Computed values

- Hf(NH2)CpCl3 adsorbed on Hf/N-terminated HfN(100): rev-vdW-DF2 (remark: this method missed its lab check) formation energy (against Hf(s), CH4(g), HCl(g), NH3(g) and H2(g)) -4.29 eV
- interstitial oxygen near the HfO2/Ge(001) heterointerface, 1.1 Å into the Ge from interface 1, the upper (001) face of Ge against HfO2, bonded to 2 Ge at charge +2, bonded to 1 Ge + 1 Hf at charge -2, Fermi level at the VBM of Ge, against O2 molecules: DFT-r2SCAN (remark: one site in one model; includes a wider rearrangement of the stack; not converged with the cell's size; not checked against measurements) formation energy (charge +2) -3.05 eV, formation energy (charge +1) -2.49 eV, formation energy (charge 0) -2.79 eV
- SiH3SiHSiH3/RhSi(011) (MnP-type, b < a < c setting, Si-terminated) with 8.8 Cl/nm² preadsorbed, supercell area of 1.58 nm²: optB88-vdW//rev-vdW-DF2 (remark: the same calculation in rev-vdW-DF2 missed its lab check on clean surfaces; an adsorbed state may be short-lived) formation energy (against SiH4(g) and H2(g)) -1.21 eV
- Al(CH3CH(CH2)CH3)(Me-amd) adsorbed on Al/Cu-terminated θ-CuAl2(101), Me-amd: N,N'-dimethylacetamidinate: RPBE//rev-vdW-DF2 (remark: the same calculation in rev-vdW-DF2 missed its lab check) formation energy (against Al(s), CH4(g), NH3(g) and H2(g)) 7.51 eV
- interstitial O near the interface of SiO2 on Si0.5Ge0.5(001) strained to Si, 2.4 Å into the amorphous SiO2 from interface 1, bonded to 2 Si at charge 0, bonded to 2 Si at charge -2, Fermi level at the VBM of Si0.5Ge0.5, against O2 molecules: DFT-r2SCAN (remark: one site in one model; the defect moves or rebonds away from this site; not checked against measurements) formation energy (charge 0) 1.22 eV
- an O vacancy in amorphous In-Sc oxide (In:Sc = 5:1), mean over 5 sites with 3 In + 1 Sc around the O site, Fermi level at the conduction band minimum, against ½O2: DFT-HSE06 (remark: a learned potential made the glass; not checked against measurements; at some sites another trap is over 1 eV lower) formation energy (charge 0) 3.81 eV
- interstitial O in amorphous In-Zn oxide (In:Zn = 2:1), at a site where it rests at charge 0 as a peroxide ion, with O bonded to In at 2.26 Å, In at 2.31 Å, In at 2.34 Å, and O bonded to In at 2.22 Å, In at 2.33 Å, Zn at 2.47 Å, Fermi level at the conduction band minimum, against ½O2: DD-PBE0 (remark: a learned potential made the glass; not checked against measurements, and a related check on crystals missed; a single hole may be bound too weakly; one site in one model; includes a lasting rearrangement of the glass) formation energy (charge -1) -0.06 eV
- interstitial H near the interfaces of HfO2 on an interfacial SiO2 layer on Si(001), 1.3 Å into the amorphous SiO2 from interface 1, the upper (001) face of Si against SiO2, bonded to 1 Si at charge +1, bonded to 1 Si at charge -1, Fermi level at the VBM of Si, against H2 molecules: DFT-r2SCAN (remark: one site in one model; not checked against measurements) formation energy (charge -1) 1.01 eV
- Ga vacancy near the interface of coherently strained Al0.25Ga0.75N on GaN(0001), 4.2 Å into the GaN from interface 2, the N face, (000-1), of GaN against Al0.25Ga0.75N, at a site bonded to 4 N, Fermi level at the VBM of GaN, against α-Ga: DFT-r2SCAN (remark: one site in one model; the defect moves or rebonds away from this site; includes a wider rearrangement of the stack; not checked against measurements) formation energy (charge +3) 7.10 eV
- SiHI2(ads) on NiSi2(111) (Si-term., 5.2 CH2CHCH2/nm² preadsorbed), supercell area of 1.15 nm²: r²SCAN+rVV10//rev-vdW-DF2 (remark: the same calculation in rev-vdW-DF2 missed its lab check on clean surfaces; the layer rearranges into a higher form than its reference, and a lower one may exist; the layer has a lower arrangement that the search missed; the search may have missed a lower arrangement of the layer) formation energy (against HI(g), SiH4(g) and H2(g)) -1.33 eV, change in adsorption energy from the clean surface (positive if weaker) 1.27 eV
- SiF adsorbed on the silicon-terminated (112) face of tetragonal WSi2 already carrying 16.9 silicon adatoms per square nanometer, supercell area of 1.24 nm²: optB88-vdW//rev-vdW-DF2 (remark: the same calculation in rev-vdW-DF2 missed its lab check on clean surfaces; the surface itself rearranges; the layer rearranges into a lower form than its reference) formation energy (against HF(g), SiH4(g) and H2(g)) -1.99 eV, change in adsorption energy from the clean surface (positive if weaker) -0.81 eV
- H interstitial near the amorphous HfO2/monolayer WS2 interface, 6.0 Å into the amorphous HfO2 from interface 1, bonded to 1 O at charge +1, bonded to 2 Hf at charge -1, Fermi level at the VBM of monolayer WS2, against H2 molecules: HISS (remark: one site in one model; not converged with the cell's size; its depth differs with its charge; not checked against measurements) formation energy (charge +1) -2.35 eV
- hydrogen interstitial near the heterointerface of an amorphous La2O3 film on amorphous HfO2, on the a-La2O3 side, 6.3 Å from interface 2, bonds: 1 O at charge +1, 4 La at charge -1, Fermi level at the valence band maximum of a-La2O3, chemical potential from H2 molecules: DFT-r2SCAN (remark: one site in one model; not checked against measurements) formation energy (charge +1) -2.47 eV
- P_In near the interface of Al2O3 on InP(001) with In termination, 0.9 Å into the InP from interface 1, the upper cation-terminated (001) face of InP against Al2O3, at a site bonded to 2 O + 2 P, Fermi level at the VBM of InP, against black P and tetragonal In: HISS (remark: one site in one model; includes a wider rearrangement of the stack; not converged with the cell's size; a hybrid's energy for a metal is a doubtful reference; not checked against measurements) formation energy (charge -1) 2.84 eV
- V_O filled by one H in amorphous In-Sn-O, In:Sn = 5:1, site-averaged, Fermi level at the conduction band minimum (n-type limit), ½O2 and ½H2 references: DFT-HSE06 (remark: a learned potential made the glass; not checked against measurements; some of its traps are shallow in r2SCAN, and may ionise in a larger cell; at some sites another trap is over 1 eV lower) formation energy (charge -1) 5.07 eV
- C on Hf's site near the interface of monoclinic HfO2(001) on amorphous SiO2, 0.4 Å into the monoclinic HfO2 from interface 2, at a site bonded to 7 O, Fermi level at the VBM of monoclinic HfO2, against graphite and hcp Hf: HISS (remark: one site in one model; a hybrid's energy for a metal is a doubtful reference; not checked against measurements) formation energy (charge -1) 14.32 eV
- Rh(PF3)_ad on the RhAl(110) facet terminated by both Al and Rh in the presence of 11.9 preadsorbed aluminum atoms per nm², supercell area of 1.01 nm²: RPBE//rev-vdW-DF2 (remark: the same calculation in rev-vdW-DF2 missed its lab check on clean surfaces) formation energy (against Rh(s), HF(g), PH3(g) and H2(g)) -3.66 eV, change in adsorption energy from the clean surface (positive if weaker) -2.14 eV
- near-interface Ga vacancy, SiO2 on (1-100) GaN, 4.3 Å into the GaN from interface 2, at a site bonded to 4 N, Fermi level at the VBM of GaN, against α-Ga: DFT-HSE06 (remark: one site in one model; the defect moves or rebonds away from this site; a hybrid's energy for a metal is a doubtful reference; not checked against measurements) formation energy (charge +1) 6.84 eV
- SiClF2(ads) on HfSi(210) (Si-term., b < c < a): optB88-vdW//rev-vdW-DF2 (remark: the same calculation in rev-vdW-DF2 missed its lab check) formation energy (against HF(g), SiH4(g), HCl(g) and H2(g)) -4.87 eV
- SiH3 adsorbed on Ni/Si-terminated NiSi(111) precovered with 1.9 (EtCp) per nm², 1.54 nm² cell: RPBE//rev-vdW-DF2 (remark: the same calculation in rev-vdW-DF2 missed its lab check on clean surfaces) formation energy (against SiH4(g) and H2(g)) -0.49 eV
- interstitial O2 in amorphous InGaZnO_x (In:Ga:Zn = 2:1:3), located by a void, where at net charge 0 it sits as triplet molecular O2, one O free of metal bonds and the other forming a 2.39 Å Zn–O bond, electron chemical potential at the CBM, gaseous O2 as reference state: HISS (remark: a learned potential made the glass; not checked against measurements, and a related check on crystals missed; without dispersion; one site in one model; includes a lasting rearrangement of the glass) formation energy (charge 0) 1.57 eV, formation energy (charge -1) 0.22 eV
- atomic H adsorbed on Al/Ir-terminated IrAl(110) precovered with 11.7 H per nm², 1.02 nm² cell: optB88-vdW//rev-vdW-DF2 (remark: the same calculation in rev-vdW-DF2 missed its lab check on clean surfaces) formation energy (against H2(g)) -0.40 eV, change in adsorption energy from the clean surface (positive if weaker) 0.18 eV
- O_i near the amorphous SiO2/amorphous InGaZnO4 interface, model 2, 1.1 Å from interface 2 on the a-SiO2 side, q = +1: 1 In + 1 O neighbours, q = -2: 3 In neighbours, E_F = E_VBM(a-InGaZnO4), O2 molecule as reference: DFT-HSE06 (remark: one site in one model; its depth differs with its charge; not checked against measurements) formation energy (charge +1) 0.19 eV
- Mo/N-terminated β-Mo2N(001) with adsorbed Mo(PF3)5: optB88-vdW//rev-vdW-DF2 (remark: the same calculation in rev-vdW-DF2 missed its lab check; some starts fell apart, so it may be short-lived) formation energy (against Mo(s), HF(g), PH3(g) and H2(g)) -12.60 eV
- HCO adsorbed on Ru(10-15) precovered with 8.9 CO per nm², 1.35 nm² cell: r²SCAN+rVV10//rev-vdW-DF2 (remark: the same calculation in rev-vdW-DF2 missed its lab check on clean surfaces; the layer rearranges into a higher form than its reference, and a lower one may exist; the search may have missed a lower arrangement of the layer) formation energy (against CH4(g), H2O(g) and H2(g)) 1.32 eV, change in adsorption energy from the clean surface (positive if weaker) 0.67 eV
- Al(CH3)2 adsorbed on Al-terminated γ-TiAl(110) precovered with 7.3 I per nm², 1.37 nm² cell: optB88-vdW//rev-vdW-DF2 (remark: the same calculation in rev-vdW-DF2 missed its lab check on clean surfaces; the surface itself rearranges; the layer rearranges into a lower form than its reference; an adsorbed state may be short-lived; the layer has a lower arrangement that the search missed; the search may have missed a lower arrangement of the layer; may include a further rebuilding of the surface) formation energy (against Al(s), CH4(g) and H2(g)) 0.65 eV
- Al on Si's site near the interface of SiO2 on the polar faces of Al0.25Ga0.75N, 3.7 Å into the amorphous SiO2 from interface 1, the metal face, (0001), of Al0.25Ga0.75N against SiO2, at a site bonded to 4 O, Fermi level at the VBM of Al0.25Ga0.75N, against fcc Al and Si: HISS (remark: one site in one model; a hybrid's energy for a metal is a doubtful reference; not checked against measurements) formation energy (charge -1) 3.61 eV
- interstitial C atom close to the interface between SiO2 and 4H-SiC(11-20), 4.6 Å into the amorphous SiO2 from interface 2, bonded to 1 O + 1 Si at charge +2, bonded to 1 O + 2 Si at charge -2, Fermi level at the VBM of 4H-SiC, against graphite: HISS (remark: one site in one model; includes a wider rearrangement of the stack; its rebonding leaves an atom further out short of a bond; not converged with the cell's size; not checked against measurements) formation energy (charge +2) 2.23 eV
- interstitial H near the interface of SiO2 on Si(001), 0.5 Å into the Si from interface 1, bonded to 2 Si at charge +1, bonded to 1 Si at charge -1, Fermi level at the VBM of Si, against H2 molecules: HISS (remark: one site in one model; not checked against measurements) formation energy (charge 0) 1.35 eV
- SiH3 adsorbed on Ru/Si-terminated CsCl-type RuSi(110) precovered with 6.2 CO per nm², supercell area of 0.97 nm²: optB88-vdW//rev-vdW-DF2 (remark: the same calculation in rev-vdW-DF2 missed its lab check on clean surfaces) formation energy (against SiH4(g) and H2(g)) -0.90 eV, change in adsorption energy from the clean surface (positive if weaker) 0.30 eV
- one F atom replacing one O atom in amorphous Ga-Zn oxide (Ga:Zn atomic ratio 1:1), O site, d(O–Ga) = 1.86, 1.87 Å and d(O–Zn) = 1.93 Å in the pristine structure, E_F = E_CBM, chemical potentials from ½F2 and ½O2: DFT-r2SCAN (remark: a learned potential made the glass; not checked against measurements; one site in one model; includes a lasting rearrangement of the glass) formation energy (charge -1) -0.10 eV
- CH2NCH2 adsorbed on Al-terminated Ni2Al3(10-11): rev-vdW-DF2 (remark: this method missed its lab check) formation energy (against CH4(g), NH3(g) and H2(g)) 1.25 eV